Calculated properties

We ran DFT (r2SCAN) on an interstitial Br atom (Br_i) in quartz-type GeO2 (in the lowest-energy configuration along its migration path) (remark: not checked against measurements) and found that its lowest eigenvalue of the elastic dipole tensor in charge state +1, with the Fermi level at the VBM (positive for lattice expansion) is 5.2 eV, its P2 (principal elastic dipole components ordered P1 ≤ P2 ≤ P3, positive = expansive), q = +1, EF = E_VBM is 5.9 eV and its largest eigenvalue of the defect force-dipole tensor at charge +1, with the Fermi level at the valence band edge (positive when the defect expands the lattice) is 9.1 eV. When Ga on Si's site next to vanadium (V, which isn't a vacancy) on Si's site in 4H-SiC (P63mc) (4H polytype, charge -1, spin 1/2, on the hexagonal site of Si and the quasi-cubic site of Si, about Cs symmetry, nucleus: Si with 4 C at 1.86 to 1.89 Å, 3.1 Å from the atom with the most spin, mean of 4 alike) is calculated with hybrid DFT (HSE06) (remark: the isotropic part lacks core polarization), the ²⁹Si HFC Axx (principal value of smallest magnitude) is -24.5 MHz, the ²⁹Si principal hyperfine coupling constant (intermediate in magnitude) is -24.9 MHz and the ²⁹Si HF tensor principal value Aii (largest in magnitude) is -29.4 MHz. We ran DFT (PBEsol) on the band of the scissor of OH2 bonded to Mg (one mode per cell) at the reacting site before the step Mg-O-H* + HfCl4 → Mg-O-HfCl3* + HCl (earlier: MgCp2 binds at O-H and loses Cp as CpH, then H2O replaces the grafted group's Cp with OH, releasing CpH) on hydroxylated α-cristobalite SiO2(101) (single silanols, 4.9 OH/nm²) (simulation cell of 1.6 nm²) (remark: not checked against measurements; other bonds also changed, which the equation doesn't show) and found that its IR intensity per cell with the field normal to the surface is 10 km/mol. We ran DFT (r2SCAN) on a Ga atom (bonded to 4 O; 3.94 Å from the defect) at an O vacancy (charge 0; the missing O was bonded to 2 Ga and 1 Zn; nearest metals Ga at 1.2 Å, Ga at 1.6 Å, Zn at 2.1 Å, Zn at 2.8 Å and Ga at 3.2 Å) in amorphous Ga-Zn oxide (Ga:Zn = 1:1) (remark: not checked against measurements; a learned potential made the glass; with the core hole its sign may differ) and found that its initial-state Ga 1s core-level binding energy shift relative to the Ga average in the defect-free film is -0.08 eV and its change in the atom's initial-state Ga 1s binding energy on introducing the defect is -0.03 eV. When dissociation of adsorbed AlH2Br into AlH2* and Br* on Al-terminated ZrAl3(110) (D0₂₃ structure) is calculated with optB88-vdW//rev-vdW-DF2 (remark: the same calculation in rev-vdW-DF2 missed its lab check), the transition-state energy relative to the adsorbed reactant is 0.23 eV and the Ea,app (from the gas-phase reactant) is -1.92 eV. We ran DD-RSH-CAM on a Ge dopant on a Ti site (Ge_Ti) in anatase TiO2 (remark: this charge state isn't settled) and found that its dNN(Ge–O) at q = +2 is 1.79 Å and its off-center distance of the Ge dopant, charge state +2 is 0.27 Å. When a complex of an O dopant on an As site and a Ga vacancy (O_As–V_Ga) in zinc-blende GaAs (F-43m, #216) (N↑ − N↓ equivalent to 1 μB at q = -1 and 0 μB at q = -2) is calculated with hybrid DFT (HSE06), the (2-/1-) charge transition level above the VBM is 0.49 eV and the (2-/1-) charge transition level below the CBM is 0.86 eV. We ran r²SCAN+rVV10//rev-vdW-DF2 on the reaction Rh(acac)(cod)* → Rh(cyclo[CH2CH2CHCHCH2CHCHCH])(acac)* + H* on Rh(211) precovered with 7.9 O per nm² (1.78 nm² cell, acac: acetylacetonate, cod: 1,5-cyclooctadiene) (remark: the same calculation in rev-vdW-DF2 missed its lab check on clean surfaces' barriers; the barrier may be too high, as the path starts above the reactants' lowest state; the surface itself rearranges; any barrier to entering the layer is left out; the slab's lower magnetic state isn't used) and found that its Ea,app (from the gas-phase reactant) is -0.90 eV. When tetragonal (P42/nmc) ZrO2 with Al on 3.12% of the cation sites and V on 3.12% of the cation sites (stress-free, one quasi-random Zr30AlVO64 cell) is calculated with DFT (LDA) (remark: not checked against measurements), the average ion-clamped dielectric constant ε∞ is 5.60. When a surface Si atom (bonded to 3 N; 0.2 Å below the adsorbate-free surface's top heavy atom; Si-N 1.64 to 1.67 Å) beside reacted SiCl4 (split into Cl2Si (on N) and 2 × Cl (on Si)) on pristine β-Si3N4(10-10) (adsorbed at a surface density of 0.76 × 10¹⁴ per cm²) is calculated with r²SCAN on r²SCAN+rVV10 geometries (remark: other products may be lower), the ground-state Bader charge of Si is 2.96 e and the final-state Bader charge of Si, including the core-hole charge is 2.78 e. When the reaction HCHO* → HCO* + H* on Ru(0001) precovered with 2.9 tmm per nm² (1.02 nm² cell, tmm: trimethylenemethane) is calculated with rev-vdW-DF2 (remark: not checked against measurements; an adsorbed state may be short-lived), the energy of reaction with all species adsorbed separately is -0.26 eV. When Si-Ge bond breaking by HF2⁻(aq) in SiGe modeled as a SiH2(GeH3)-GeH3 cluster (no explicit water beyond the model, etchant concentration 1 mol·L⁻¹, associative mechanism) is calculated with ωB97M-V/SMD//B3LYP-D4 (remark: this method missed its lab check; with so few waters the separated reactants lie too high, so the etchant seems too reactive), the G(product complex) − G(separated reactants) at 25 °C is -67.4 kJ/mol. When MgZnO2, Pmc2₁ phase, with 12.5% of Zn replaced by Mo (2.6 × 10^21 cm^-3) (ordered (non-random) alloy, ordered array of neutral dopants, undoped-host r2SCAN cell, site point group Cs, SOC off) is calculated with LAK on r²SCAN geometries (remark: not checked against measurements; the host is distorted throughout the cell; another form is close in energy, and other methods may prefer it; one dopant per cell can't show mixed charge states), the number of free carriers per dopant atom in the host bands is 0.00. We ran HSE06+D3(BJ) on a W vacancy near the amorphous Al2O3/monolayer WSe2 interface (interface 2, 3.2 Å into the single-layer WSe2, bonded to 6 Se) (remark: one site in one model; a metastable level; the carrier is trapped on other atoms nearby; this method missed its lab check) and found that its vertical -1 → -2 transition level above the valence band maximum of monolayer WSe2 is 1.28 eV, its E_rel (q: -1 → -2, after the vertical transition) is 0.25 eV, its vertical -2 → -1 transition level above the valence band maximum of monolayer WSe2 is 0.85 eV, its E_rel (q: -2 → -1, after the vertical transition) is 0.18 eV and its mass-weighted structural difference between the equilibrium geometries in charge states -1 and -2 is 2.7 amu^½ Å. We ran binary-encounter-Bethe (BEB) theory on G0W0 levels//ωB97X-D3(BJ) on gaseous HfF(NMe2)2 (name: bis(dimethylamido)fluorohafnium) (remark: not checked against measurements) and found that its total electron-impact ionization cross section at 8 eV is 0.471 Å², its total electron-impact ionization cross section at 10 eV is 1.37 Å², its total electron-impact ionization cross section at 12 eV is 2.47 Å², its total electron-impact ionization cross section at 15 eV is 4.58 Å², its total electron-impact ionization cross section at 20 eV is 9.47 Å² and its total electron-impact ionization cross section at 30 eV is 16.5 Å². When the reaction HfH(NH2)CpCl2* → HfH(NH2)Cl2* + (Cp)* on Hf/N-terminated HfN(100) is calculated with harmonic transition-state theory on RPBE//rev-vdW-DF2, the log10 kf(200 °C) in s⁻¹ is 2.6, the log10 kf(300 °C) in s⁻¹ is 4.4, the log10 kf(400 °C) in s⁻¹ is 5.6 and the log10 kb (s⁻¹ per site, unit coverages) at 300 °C is 3.8. When the reaction C2H5* → H* + C2H4(g) (β-hydride elimination; the group's β H atom goes to a surface As atom that is bonded to its site) at a threefold atom at the trench's edge and the dimer atom that it bears (In-C2H5 and bare As) on otherwise clean InAs(001)-β2(2×4) (2.96 nm² cell) is calculated with rev-vdW-DF2//r²SCAN+rVV10 (remark: not checked against measurements), the ΔE‡ (from the start of the path) is 1.34 eV and the barrier for the back reaction of the adsorbed products is 0.55 eV. When the aqueous cleavage of the Ga-N bond of GaCl2(H2O)-NHGa(OH)2(H2O) (a cluster model of GaN) by HF with H3O⁺ (3 further explicit waters, etchant at 1 mol/L, its parts already together, a path on which the metal first binds the new group) is calculated with PBE0-D3(BJ)/SMD//B3LYP-D4 (remark: this method missed its lab check; includes the metal's uptake of water; the metal may hold too few waters; forms with a further bridge, which can be much lower, were left out), the ΔG of the reactant complex vs. separated reactants (25 °C) is -30.0 kJ/mol, the ΔG‡(TS1) vs. separated reactants (Ga–F formation, 25 °C) is -10.6 kJ/mol, the G_rel of the intermediate after coordination of a new non-water ligand to the metal and before bond cleavage (25 °C, reference: separated reactants) is -34.9 kJ/mol, the Gibbs free energy change ΔG on going from the separated reactants to the second TS (Ga–N scission) at 25 °C is 33.6 kJ/mol and the G(product complex) − G(separated reactants) at 25 °C is -54.5 kJ/mol. When an I atom (bonded to Hf of the surface; accepting an H bond from O) of reacted SiI4 (split into I3Si (on O) and I (on Hf)) on amorphous HfO2 with 6.7 OH groups/nm² (adsorbed at a surface density of 0.84 × 10¹⁴ per cm²) is calculated with r²SCAN ΔSCF on r²SCAN+rVV10 geometries (remark: its lab check passed, but had no case like this; one small patch, and a learned potential made the glass; other products may be lower), the I 3d5/2 binding energy (referenced to the vacuum level of the adsorbate-free surface, calibrated to one measured line) is 622.86 eV. We ran HSE06 on r²SCAN+rVV10 geometries on GaN (wurtzite), Be content 16.7% and Zr content 16.7% of cation sites (zero stress, single Ga32Be8Zr8N48 SQS, lowest-energy unconstrained switching path found, 48 f.u. reversed) and found that its calculated band gap (at the transition state) is 3.1 eV. We ran RPBE//rev-vdW-DF2 on SiFN(CH3)2(ads) → SiN(CH3)2(ads) + F(ads) on CoSi2(110) with mixed Co/Si termination (remark: the surface itself rearranges) and found that its transition-state energy relative to the adsorbed reactant is 0.26 eV. We ran PBEsol on r²SCAN+rVV10 geometries on a ZrO2(100) thin-film capacitor (tetragonal P42/nmc phase, Rh(110) electrodes, short-circuited) (8-cation-layer film on the polar-phase lattice, indexed pseudocubically, 4-fold axis in the plane parallel to the polar phase's long axis, fcc Rh coherently strained to the film, sharp interfaces, monodomain) (remark: not checked against measurements) and found that its change in the capacitor's total energy on going from the polar film to this phase is 50 meV per formula unit and its share of the energy relative to the polar capacitor due to the two interfaces and the electric field is 0.13 J/m². When a Ga atom (bonded to 4 N at 1.87 to 1.99 Å; 3.0 Å from the defect's centre; 1.4 Å into the GaN from the interface at the N face (000-1) of GaN) at a Si dangling bond (backed by three N) (charge 0; spin moment 1 μB; 1.0 Å into the amorphous Si3N4 from the interface at the N face (000-1) of GaN) in a stack of Si3N4/GaN (polar faces) is calculated with PBEsol ΔSCF on HSE06 geometries (remark: atoms' shifts narrowly missed their lab check; one small model of the interface), the initial-state term of ΔEB(Ga 2p) relative to the same atom in the defect-free model is 0.02 eV and the final-state contribution to the Ga 2p core-level shift relative to the same atom without the defect is -0.04 eV. When CoCl adsorbed on Co/Si-terminated CoSi(100) precovered with 8.5 Cl per nm² (1.17 nm² cell) is calculated with r²SCAN+rVV10//rev-vdW-DF2 (remark: the same calculation in rev-vdW-DF2 missed its lab check on clean surfaces; the surface itself rearranges; the energy of spin polarization is rev-vdW-DF2's; the layer rearranges into a higher form than its reference, and a lower one may exist; an adsorbed state may be short-lived; the slab's lower magnetic state isn't used), the change in adsorption energy relative to the clean surface (positive = weaker binding) is 1.87 eV. We ran rev-vdW-DF2 on a 2-atom Co cluster on the bare, p(2×2)-reconstructed Si(100) surface with buckled dimers (minimum-energy configuration found, non-reacted with the surface) (remark: the same calculation in r2SCAN+rVV10 missed its lab check; an atom lies within the surface; the lowest form lies wholly beneath the top layer; the intact adatom is only metastable; rests on an intact structure that is metastable against reacting with the surface; the flat form isn't level) and found that its Eb/n relative to isolated adatoms (positive = attractive) is -0.08 eV and its detachment energy of one atom to an isolated adatom is -0.15 eV. We ran HSE06 on r²SCAN geometries on an O atom (bonded to 2 In and 3 Zn at 2.04 to 2.52 Å) in amorphous ternary oxide containing indium and zinc in a mole ratio of 1 to 5 (melt-quench model no. 5, without defects) (remark: such values missed their lab check; a learned potential made the glass) and found that its nuclear quadrupole coupling constant C_Q of ¹⁷O is -1.03 MHz. When the formation of Ti5Si3(s) + 10 C6H6(g) + 9 SiCl4(g) + 6 H2(g) from 5 Ti(C6H6)2(g) + 12 SiHCl3(g) is calculated with CCSD(T) with measured sublimation enthalpies and rev-vdW-DF2's formation energy of the solid, the enthalpy of reaction at 298 K is -5.54 eV. We ran hybrid DFT (HSE06) on an interstitial O atom (O_i) in wurtzite AlN (P63mc, #186) (N↑ − N↓ equivalent to 1 μB at q = -1 and 0 μB at q = -2, higher-lying local minimum at q = -2) (remark: one charge is never the lowest (negative U)) and found that its (2-/1-) charge transition level above the VBM is 3.05 eV and its (2-/1-) charge transition level below the CBM is 2.55 eV. When a Nb dopant on a Si site (Nb_Si) in C1 N4 Si2 (Aea2, #41) is calculated with DFT (r2SCAN), the dNN(Nb–N) at q = +1 is 1.90 Å, the off-center distance of the Nb dopant, charge state +1 is 0.16 Å, the dNN(Nb–N) at q = 0 is 1.97 Å, the off-center distance of the Nb dopant, charge state 0 is 0.28 Å, the dNN(Nb–N) at q = -1 is 2.05 Å and the off-center distance of the Nb dopant, charge state -1 is 0.44 Å. When a surface Ga atom (bonded to 4 O, and to O of the adsorbate; 1.0 Å below the adsorbate-free surface's top heavy atom) beside the adsorbed product of the step O-Ti(OiPr)3* + H2O → O-Ti(OH)(OiPr)2* + iPrOH (earlier: Ti(OiPr)4 binds at O-H and loses OiPr as iPrOH) on amorphous InGaZnO4 with 6.9 OH groups/nm² (adsorbed at a surface density of 0.86 × 10¹⁴ per cm²) is calculated with HSE06 ΔSCF on r²SCAN+rVV10 geometries (remark: its lab check passed, but had no case like this; one small patch, and a learned potential made the glass; the surface is metastable, as it has a lower form; its calibration, in a metal, may not carry over; the product may have lower forms), the Ga 2p3/2 binding energy (referenced to the vacuum level of the adsorbate-free surface, calibrated to one measured line) is 1122.18 eV. We ran r²SCAN+rVV10 on the reaction HF(g) → HF(surface, split or whole) on rearranged form of fluorinated α-Al2O3(1-102), with terminal F and bridging F, after adsorbing 4.9 HF per nm² (1.22 nm² cell) (remark: not checked against measurements; a rebuilt layer, which a real surface needn't reach) and found that its coverage-averaged reaction energy, 0 → this coverage is -1.49 eV and its mean energy of reaction for raising the coverage from 3.3 per nm² to this value is -1.19 eV. When the recoil ejection of TiO from the surface of TiN(100) with 2 O substituted for each N at 8.4 per nm², from the bare surface (outward-normal kick to the whole TiO group incl. shared ligands, 1 Ti-N, 3 Ti-O and 2 O-Ti bonds to the surface, Ti 2.55 Å below the highest atom, 0.71 nm² cell, 0 K) is calculated with RPBE on r²SCAN geometries (remark: not checked against measurements), the unrelaxed removal energy of neutral TiO (all atoms fixed) is 10.07 eV.